DFT results

monoclinic GaSbCl6 (space group P21/c, no. 14) was studied in r²SCAN+rVV10, where its mean Bader atomic volume of gallium equals 10.8 Å^3, its mean Bader atomic volume of antimony equals 22.6 Å^3 and its mean Bader atomic volume of chlorine equals 31.9 Å^3.
monoclinic Cu5Zn4Te3O18 (space group C2/c, no. 15) was studied in r2SCAN, where its energy above the convex hull equals 31 meV atom⁻¹, its atomisation energy per atom equals 3.89 eV atom⁻¹, its calculated density equals 6.17 g/cm³ and its formation energy with SOC equals -1.104 eV atom⁻¹.
Within HSE06, monoclinic RbY(NH2)4 (space group C2/c, no. 15) is found to have a calculated minimum direct band gap of 4.11 eV and a calculated Eg^SOC of 4.07 eV.
triclinic Zn2MnSbO6 (space group P1, no. 1) was studied in HSE06, where its calculated minimum direct band gap equals 2.90 eV and its calculated Eg^SOC equals 2.90 eV.